DFT results

crystal  symmetry  system  method  remark  result
AlN  P63mc  ordered alloy with C substituting for 1 of 8 Al atoms, wurtzite, neutral Al7CN8 cell (Cm), pulled along [0001] with lateral and shear stresses relaxed to zero  DFT-r2SCAN  the cell distorts with no load, and only one orientation of that was followed  elastic strain energy per atom under a tensile strain of 1% 1.0 meV per atom; elastic strain energy per atom under a tensile strain of 2.5% 6.2 meV per atom; elastic strain energy per atom under a tensile strain of 5% 25.1 meV per atom; elastic strain energy per atom under a tensile strain of 7.5% 56.2 meV per atom; elastic strain energy per atom under a tensile strain of 10% 97.9 meV per atom; elastic strain energy per atom under a tensile strain of 12.5% 146.2 meV per atom
m-HfO2(010) clad between Pt(111) electrode layers  -  Pt atom (bonded to 1 H at 1.76 Å and 9 Pt at 2.73 to 2.86 Å; bonded to the added H; 2.0 Å into the electrode from the electrode's outer plane) at interstitial H (3.8 Å into the electrode from the electrode's outer plane) in a stack  r2SCAN ΔSCF  atoms' shifts narrowly missed their lab check; one small model of the interface; a lower structure may be missing  Pt 4f XPS chemical shift from the mean line of the electrode interior in the defect-free stack 0.02 eV
HfZrO4  Pc  N on O's site, on the O site with 2 Hf + 1 Zr neighbours at a mean 2.11 Å, net spin 1 μB at charge 0 and 0 μB at charge -1, in a metastable form at charge -1  HSE06 + one-dimensional multiphonon theory  one charge is never the lowest (negative U); such values missed their lab check badly, and real capture can be far faster  electron capture cross-section σn at 300 K via direct multiphonon emission, defect charge q = 0 before capture 1.3e-24 cm²; electron capture cross-section σn at 450 K via direct multiphonon emission, defect charge q = 0 before capture 4e-23 cm²; electron trapping coefficient at 300 K via direct multiphonon emission, trap charge state 0 prior to capture 1.1e-17 cm³/s
theta-Al2O3  -  vacancy on the Al sublattice adjacent to a N-for-O substitution (V(Al)–N(O)), charge -3, spin 1/2, on the Al site with 4 O at a mean 1.77 Å and the O site with 3 Al at a mean 1.83 Å, about Cs symmetry, nucleus: Al with 6 O at 1.84 to 1.97 Å, part of the defect, 3.87 Å from the atom with the most spin  DD-PBE0 on HSE06 geometries  -  ²⁷Al quadrupolar coupling constant 5.15 MHz; spin density integrated over the atom's Voronoi cell 0.000 electrons